Crystal; System; Method; Remark; Energy relative to the bulk rutile (P42/mnm) phase and free H2O at 0 K [meV per cation]
unsupported ultrathin film of rutile-phase TiO2 (P42/mnm) consisting of 6 cation planes parallel to (101); 2×1 cell, with 1 H2O taken up on each face per 50 Å² cell; r2SCAN on r2SCAN+rVV10 geometries; "not checked against measurements; these methods wrongly put other TiO2 phases below rutile"; 201.4